First-principles data

Compound & Case & Method & Remark & Electron-impact total ionization cross section (TICS) at 15 eV [Å²] & Electron-impact total ionization cross section (TICS) at 20 eV [Å²] & Electron-impact total ionization cross section (TICS) at 30 eV [Å²] & Electron-impact total ionization cross section (TICS) at 50 eV [Å²] & Electron-impact total ionization cross section (TICS) at 70 eV [Å²] & Electron-impact total ionization cross section (TICS) at 100 eV [Å²] \\
\hline
gaseous BrF3 & name: bromine trifluoride & binary-encounter-Bethe (BEB) theory on G0W0 levels//ωB97X-D3(BJ) & not checked against measurements & 0.190 & 1.24 & 3.43 & 5.78 & 6.74 & 7.12 \\
gaseous TaF5(NHMe2) & name: (dimethylamine)pentafluorotantalum & binary-encounter-Bethe (BEB) theory on G0W0 levels//ωB97X-D3(BJ) & not checked against measurements & 0.308 & 3.25 & 8.80 & 14.5 & 16.7 & 17.4 \\
gaseous SeOF2 & name: difluorooxoselenium & binary-encounter-Bethe (BEB) theory on G0W0 levels//ωB97X-D3(BJ) & not checked against measurements & 0.255 & 1.32 & 3.48 & 5.76 & 6.65 & 6.97 \\